| crystal | space group | case | method | remark | result |
|---|---|---|---|---|---|
| rhombohedral zinc germanium diarsenide | R3m | +1.8% shear strain between [1-100] and [0001] | PBEsol | doubtful: the k-mesh, or the interpolation on it, may be too coarse | DOS within ~0.2 eV of E_F 0.159 states/eV per atom; mean carrier speed at the Fermi energy 4.850 10⁵ m/s |
| rhombohedral Li2NbO6Sb | R3 | - | HSE06@PBE | - | calculated E_g^dir 4.909 eV |
| hexagonal PbS2Ta | P63/mmc | - | PET-MAD-S 1.6 (machine-learned potential) | - | lowest q = 0 optical phonon frequency ν_opt (minus sign if imaginary) 11.41 1/cm |
| Mg3P2 | P-3m1 | - | PBE+D3 | - | directionally averaged hole effective mass (harmonic mean) 0.312 m₀; shear modulus (VRH average) 31.39 GPa; aggregate Young's modulus Y (VRH) 81.26 GPa; C11 122.7 GPa; C12 58.16 GPa |
| Ni4Si3Ge | Pm | - | MACE-MPA-0 (machine-learned potential) | - | atomic volume 12.5 Å3/atom |
| TaNbCrN3 | Imm2 | - | MS2 | - | DOS within ~0.2 eV of E_F 0.347 states/eV per atom; DOS spin polarization near E_F 15.22 %; maximum site-projected spin moment 2.503 μ_B |
| L12 YPt3 | Pm-3m | - | vdW-DF-cx | - | DOS within ~0.2 eV of E_F 0.659 states/eV per atom; mean carrier speed at the Fermi energy 4.156 10⁵ m/s; shear modulus (VRH average) 85.06 GPa; aggregate Young's modulus Y (VRH) 223.2 GPa; C11 278.1 GPa; C12 158.2 GPa |
| WMoSi4 | C2/m | +4.5% shear strain between [001] and [010] | PBEsol | - | DOS within ~0.2 eV of E_F 0.083 states/eV per atom |
| tetragonal InN4Sc2Y | I-4m2 | - | PBE | doubtful | ε_∞ (isotropic average) 10.51; orientationally averaged refractive index in the long-wavelength limit 3.242 |
| monoclinic ordered SnS1.75Se0.25 | Pm | +3% uniaxial strain along [100] | SevenNet-l3i5+D3(BJ) (machine-learned potential) | - | elastic strain energy 5.738 meV/atom; uniaxial tensile stress (negative in compression) 2.581 GPa |
| rhombohedral ordered Hf0.8Zr0.2N | R-3m | - | PET-OMAD-S (machine-learned potential) | without LO-TO splitting | top zone-centre optical mode 568 1/cm |
| Mg2SSe6Si | - | ultrathin sheet | HSE06 | doubtful | E_vac − E_VBM 6.57 eV |
| orthorhombic Ni7Pd | Pmmm | -0.75% biaxial strain in the (001) plane | SevenNet-0 (machine-learned potential) | - | atomic volume 11.3 Å3/atom |
| orthorhombic CuNi | Cmmm | at 6 GPa | PBE | - | maximum first-shell bond length around nickel 2.913 angstrom; relative change in volume ΔV/V_0 -3.209 % |
| tetragonal F2HIn | P4/mmm | - | PBE | without LO-TO splitting | top zone-centre optical mode 1734 1/cm |
| L11 AgPt | - | - | PBEsol | - | DOS within ~0.2 eV of E_F 0.395 states/eV per atom; mean carrier speed at the Fermi energy 8.450 10⁵ m/s |